First-principles data

We ran harmonic transition-state theory on optB88-vdW//rev-vdW-DF2 on the reaction Ir(EtCp)(cod)* → Ir(cyclo[C(CHCH3)CHCHCHCH])(cod)* + H* on Ir(211) precovered with 7.7 CO per nm² (1.82 nm² cell, cod: 1,5-cyclooctadiene) (remark: the same calculation in rev-vdW-DF2 missed its lab check on clean surfaces' barriers; any barrier to entering the layer is left out; may be too fast, as any rise to the separated fragments isn't counted) and found that its log10(reaction probability per collision from the gas) at 300 °C, site blocking by the layer ignored is 0.0.
When an O atom (bonded to 4 In at 2.12 to 2.29 Å) in amorphous InGaZnO_x (In/Ga/Zn molar ratio 4/1/1) (melt-quench model no. 5, without defects) is calculated with LAK on r2SCAN geometries (remark: such values missed their lab check; a learned potential made the glass), the ¹⁷O NMR quadrupolar coupling parameter C_Q is -1.28 MHz.